DFT results

According to RPBE//rev-vdW-DF2, the fragmentation of surface-bound MoO(OH)Cl₂ into surface-bound MoOCl₂ and OH on the (001) face of beta-Mo₂N terminated by molybdenum and nitrogen has an activation energy (Ea) relative to the adsorbed reactant state of 1.09 eV.

At the RPBE//rev-vdW-DF2 level, the formation of adsorbed 1,5-cyclooctadiene and O* from cyclo[CH(O)CH₂CH₂CHCHCH₂CH₂CH]* on Rh(111) (cod: 1,5-cyclooctadiene) shows an activation energy (Ea) relative to the adsorbed reactant state of 0.87 eV.

At the RPBE//rev-vdW-DF2 level, removal of the CH₂C(CH)CH₂ ligand from adsorbed Ru(CH₂C(CH)CH₂) on Ru(10-11) to form Ru* + CH₂C(CH)CH₂* (remark: the saddle is mainly another motion than the bond's breaking) shows an activation energy (Ea) relative to the adsorbed reactant state of 0.94 eV.

At the r2SCAN+rVV10//rev-vdW-DF2 level, the reaction IrF6* → IrF5* + F* on Ir(111) precovered with 5.8 CH3 per nm² (1.03 nm² cell) (remark: the same calculation in rev-vdW-DF2 missed its lab check on clean surfaces' barriers; the saddle has no imaginary mode on a rigid slab) shows an activation energy (Ea) relative to the adsorbed reactant state of 0.28 eV, a saddle-point energy with respect to the gaseous reactant of -3.04 eV and a transition-state energy relative to that on the clean surface, both referenced to the gas phase of -0.28 eV.